Crystal & System & Functional & Remark & Result \\
\hline
amorphous In-Ga-Zn oxide (In:Ga:Zn = 5:1:6) & O atom (of a hydroxyl; neighbours Zn at 2.04 Å (which has 4 O), Ga at 2.15 Å (5 O), In at 2.31 Å (5 O); H at 0.967 Å; 0.97 Å from the defect) at interstitial H (charge -1; as a hydroxyl; nearest metals Zn at 2.5 Å, Zn at 2.6 Å, Ga at 2.7 Å, In at 2.7 Å and In at 2.8 Å) & r2SCAN & such values missed their lab check; a learned potential made the glass; it may ionize in a larger cell; metals trap two of the electrons, and in HSE06 such forms are almost never as stable as charge +1; includes a lasting rearrangement of the glass & ¹⁷O NMR quadrupolar coupling parameter C_Q -6.58 MHz; EFG asymmetry parameter η 0.41 \\
amorphous In-Ga-O with In:Ga = 2:1 & O atom (bonded to 2 In and 2 Ga; 2.32 Å from the defect) at an O vacancy (charge +2; the missing O was bonded to 2 In and 2 Ga; nearest metals In at 1.8 Å, Ga at 2.1 Å, In at 2.2 Å, Ga at 2.6 Å and Ga at 3.4 Å) & LAK on r2SCAN geometries & such values missed their lab check; a learned potential made the glass; includes a lasting rearrangement of the glass & ¹⁷O NMR quadrupolar coupling parameter C_Q 1.66 MHz \\
cubic yttrium oxide & Hf_Y-Si_Y associate, in its lowest form at each charge & DD-r2SCAN & the supercell may bias an open shell's anisotropy; not checked against measurements & min. slope of formation energy vs. (001) biaxial tensile strain across orientational variants of the defect, q = -1, EF = VBM -67 meV/%; max. slope of formation energy vs. (001) biaxial tensile strain across orientational variants of the defect, q = -1, EF = VBM 98 meV/%; lowest slope of formation energy vs. tensile strain among defect orientations, uniaxial stress along [110], charge -1, Fermi level at the valence band maximum -46 meV/%; upper limit over orientations of the formation energy vs. tensile strain slope, uniaxial stress along [110], charge -1, Fermi energy at the valence band edge 108 meV/% \\
amorphous-phase CaMgSi2O6 & reaction Mg-O + HF → Mg-F + H-O of one molecule with one Mg-O bond, at one 1.9 Å bond picked for a low transition state, with the attacked Mg bonded to 4 O, and the leaving O to 1 Si and 1 Mg at an angle of 141° to the bond & PBE0-D3(BJ) on r2SCAN+rVV10 geometries & the same calculation in r2SCAN+rVV10 missed its lab check on reaction energies; a learned potential made the glass; other bonds change too; the search is unsure in glasses with a metal; the molecule falls apart with no barrier; the attacked bond doesn't fully break & ΔE_rxn (vs. free molecule + empty glass, negative = favourable) -1.00 eV \\
C on Ga's site near the interface of Al2O3 on GaN(0001) & 5.9 Å into the GaN from interface 1, the Ga face, (0001), of GaN against Al2O3 & r2SCAN & one site in one model; one charge is only metastable; the same calculation in HSE06 missed its lab check & Et − Ev (+2/+1), GaN -0.24 eV; Et − Ev (+1/0), GaN 2.56 eV; Et − Ev (0/-1), GaN 2.99 eV \\
otherwise bare Si(001)-2×1 with a single-atomic-layer Ge termination & reaction SiHCl* → SiH* + Cl* (decomposition of an adsorbed fragment; the group's Cl moves to a surface Ge atom that is three or more bonds from its site) bridging neighbouring atoms of two dimers in one row (Ge and Ge), 2.36 nm² cell & rev-vdW-DF2//r2SCAN+rVV10 & r2SCAN+rVV10 missed its lab check on barriers; the reference surface relaxed to a lower form & activation energy 0.87 eV \\
α-AlF3(01-12) at its fivefold site & ligand transfer F* + SiCl3(CH3) → Cl* + SiFCl2(CH3), which hands Cl to a top Al atom (originally bonded to 5 F), 1.92 nm² cell & r2SCAN+rVV10 & this method missed its lab check on barriers & Ea from the adsorbed state 0.29 eV; transition-state energy vs. reactants at infinite separation -0.57 eV; reverse barrier height referenced to the adsorbed products 0.25 eV \\
Ge(100)-(2×1), with one H on each dimer atom & adsorbed product of the step Ge-H* + MgCp2 → Ge-Mg(C5H5)* + CpH, coverage 0.78 per nm² & r2SCAN on r2SCAN+rVV10 geometries & the product may have lower forms & ΔE_vac relative to the adsorbate-free surface -0.31 eV \\